Simulation summary

At the r2SCAN+SOC level, Sc3CuZn3Si2 (P-62m) shows an E_form of -0.64 eV/atom.
At the HSE06+D3(BJ) level, In4SeS3 (Pm) shows an E_form of -0.67 eV/atom.
At the HSE06 hybrid DFT level, Cs2MnCl4Br2 (I4/mmm, #139) shows an E_form of -1.49 eV/atom.
At the HSE06 hybrid DFT level, La2Cu (R-3m, #166) (remark: doubtful: it includes the strain energy of another functional's geometry) shows an E_form of 0.11 eV/atom.
According to rVV10, CoSn2I6 (C2/m) has an E_form of -0.68 eV/atom.
According to PET-OMAD-S (machine-learned potential), BeCd2STe2 (I-4m2, #119) has an E_form of -0.42 eV/atom.
At the DFT-LDA level, ZnCdHfO4 (Amm2, #38) (remark: doubtful: it includes the strain energy of another functional's geometry) shows an E_form of -2.41 eV/atom.
At the DFT-LDA level, Y2ScCu3O6 (C2/m) (remark: doubtful: it includes the strain energy of another functional's geometry) shows an E_form of -2.66 eV/atom.
According to HSE06 hybrid DFT, ordered Mg0.5Zn0.5Ti (P4mm, #99) has an E_form of -0.05 eV/atom.
At the PET-OMat-S (machine-learned potential) level, In2BiSb3Te2 (P1) shows an E_form of -0.11 eV/atom.
According to DFT (PBEsol), Zr3ZnAl2 (P4/mmm, #123) has an E_form of -0.40 eV/atom.
According to DFT (PBEsol), Lu2CS (P63/mmc, #194) has an E_form of -1.37 eV/atom.
At the BEEF-vdW level, Sn3STe2 (Cm, #8) shows an E_form of -0.35 eV/atom.
According to DFT (PBEsol), Ca3SeSi2C (Cmmm, #65) has an E_form of -0.46 eV/atom.
According to DFT-LDA, CsClF2 (R-3m, #166) (remark: doubtful: it includes the strain energy of another functional's geometry) has an E_form of -1.90 eV/atom.
At the DFT (PBEsol) level, TiO2 (P3221, #154) shows an E_form of -3.04 eV/atom. Measurements on TiO2 (phase not stated) find a formation enthalpy of -938.7 kJ/mol (298 K).
According to DFT (PBEsol), FrCsAgInCl6 (F-43m) has an E_form of -1.42 eV/atom.
At the SCAN+rVV10 level, Ba2ScNaO4 (P4/mmm, #123) shows an E_form of -2.90 eV/atom.
According to r2SCAN meta-GGA, Ti3Ir2Pt (P4/mmm) has an E_form of -0.95 eV/atom.
According to PET-OMat-S (machine-learned potential), B6Si (R-3m, #166) has an E_form of 0.04 eV/atom. In experiments on B6Si (phase not stated), the formation enthalpy is -117 kJ/mol.
According to AM05, Ni2CuIn4 (I4/mmm, #139) has an E_form of 0.00 eV/atom.
According to rSCAN, Ni5AuSn2 (Amm2, #38) (remark: doubtful: it includes the strain energy of another functional's geometry) has an E_form of -0.06 eV/atom.
According to r2SCAN meta-GGA, Ti5Ru (Cmmm) has an E_form of -0.28 eV/atom.
According to HSE06 hybrid DFT, Na2Cu2ZrO4 (C2/m) has an E_form of -1.83 eV/atom.
According to rVV10, Ti2WSi6 (C222, #21) (remark: doubtful: it includes the strain energy of another functional's geometry) has an E_form of -0.36 eV/atom.
According to r2SCAN meta-GGA, CaCd2ZnTe4 (R3m, #160) has an E_form of -0.79 eV/atom.
At the SevenNet-0 (machine-learned potential) level, V2NiSi2 (Immm, #71) shows an E_form of -0.52 eV/atom.
According to SevenNet-0 (machine-learned potential), CsAuHgTe2 (Cmme) has an E_form of -0.52 eV/atom.
At the DFT-LDA level, WRu3 (Pm-3m, #221) (remark: doubtful: it includes the strain energy of another functional's geometry) shows an E_form of -0.01 eV/atom.
At the r2SCAN meta-GGA level, AgPtNiZn (I-4m2, #119) shows an E_form of -0.11 eV/atom.
According to HSE06 hybrid DFT, ZrCu2SiGe (Cmcm, #63) has an E_form of -0.42 eV/atom.
At the r2SCAN meta-GGA level, WOCl3 (Cmcm) (remark: doubtful: it includes the strain energy of another functional's geometry) shows an E_form of -1.27 eV/atom. In the lab, WOCl3 (phase not stated) shows a formation enthalpy of -694.1 kJ/mol (single crystal).